- hafnium(IV) oxide [No. 29], tantalum substituting for hafnium next to scandium substituting for hafnium (TaHf–ScHf): DFT-HSE06 (remark: some electrons of Sc_Hf–Ta_Hf(-8) may be the host's own; Sc_Hf–Ta_Hf(-8) may not be converged) spin magnetic moment in the -8 charge state 0 μB
- elemental silicon, interstitial oxygen next to indium at a substitutional site (Oᵢ–In_Si): DFT-HSE06 spin magnetic moment in the +1 charge state 0 μB, spin magnetic moment in the 0 charge state 1 μB, spin magnetic moment in the -1 charge state 0 μB
- calcium difluoride [No. 225], oxygen substituting for fluorine (OF): DFT-HSE06 spin magnetic moment in the 0 charge state 1 μB, spin magnetic moment in the -1 charge state 0 μB
- gallium mononitride, silicon substituting for gallium next to carbon substituting for nitrogen (SiGa–CN): DFT-HSE06 spin magnetic moment in the +1 charge state 1 μB, spin magnetic moment in the 0 charge state 0 μB
- ordered Hf₀.₅Zr₀.₅O₂ [No. 7], titanium substituting for hafnium next to strontium substituting for hafnium (TiHf–SrHf), compositionally ordered alloy: DFT-HSE06 (remark: the host may rearrange around Sr_Hf–Ti_Hf(+1); a lower state of Sr_Hf–Ti_Hf(+1) may be missing) spin magnetic moment in the +1 charge state 1 μB
- zinc-blende Si₀.₅Ge₀.₅, silicon vacancy (VSi), compositionally ordered alloy: DFT-HSE06 (remark: another spin is within 0.1 eV) spin magnetic moment in the 0 charge state 0 μB, spin magnetic moment in the -2 charge state 2 μB
- bixbyite diindium trioxide [No. 206], zirconium substituting for indium next to magnesium substituting for indium (ZrIn–MgIn): DFT-HSE06 spin magnetic moment in the +1 charge state 1 μB, spin magnetic moment in the 0 charge state 0 μB
- monoclinic ZrO2 [P21/c], Al on Zr's site next to Mg on Zr's site: DFT-HSE06 (remark: the host may rearrange around Al_Zr–Mg_Zr(+2); another spin is within 0.1 eV) spin magnetic moment in the +2 charge state 3 μB
- β-gallium sesquioxide, native gallium interstitial next to carbon substituting for oxygen (Gaᵢ–C_O): DFT-HSE06 (remark: C_O–Ga_i(+7) may not be converged) spin magnetic moment in the +7 charge state 0 μB
- sapphire (aluminum(III) oxide), interstitial copper next to calcium substituting for aluminum (Cuᵢ–Ca_Al): DFT-HSE06 (remark: Ca_Al–Cu_i(+3) may not be converged; another spin is within 0.1 eV) spin magnetic moment in the +3 charge state 1 μB
- aluminium nitride, calcium substituting for aluminum next to carbon substituting for nitrogen (CaAl–CN): DFT-HSE06 (remark: C_N–Ca_Al(+4) may not be converged) spin magnetic moment in the +4 charge state 0 μB
- aluminium arsenide, arsenic vacancy next to oxygen substituting for arsenic (VAs–OAs): DFT-HSE06 (remark: the host may rearrange around O_As–v_As(-1); O_As–v_As can rearrange into a lower defect) spin magnetic moment in the -1 charge state 1 μB
- 4H-carborundum, interstitial oxygen next to phosphorus substituting for silicon (Oᵢ–P_Si): DFT-HSE06 spin magnetic moment in the +1 charge state 0 μB, spin magnetic moment in the -1 charge state 0 μB
- α-quartz silicon(IV) oxide, germanium substituting for silicon next to aluminum substituting for silicon (GeSi–AlSi): DFT-HSE06 spin magnetic moment in the 0 charge state 1 μB
- indium gallium zinc oxide [No. 10], gallium vacancy next to nitrogen substituting for oxygen (VGa–NO), compositionally ordered alloy: DFT-HSE06 (remark: the host may rearrange around N_O–v_Ga(0)) spin magnetic moment in the 0 charge state 2 μB
- gallium monoarsenide, copper substituting for gallium (CuGa): DFT-HSE06 spin magnetic moment in the 0 charge state 2 μB, spin magnetic moment in the -1 charge state 1 μB, spin magnetic moment in the -2 charge state 0 μB
- disilicon dinitride oxide [No. 36], silicon vacancy (VSi): DFT-HSE06 (remark: v_Si(-4) may not be converged; v_Si can rearrange into a lower defect) spin magnetic moment in the -4 charge state 0 μB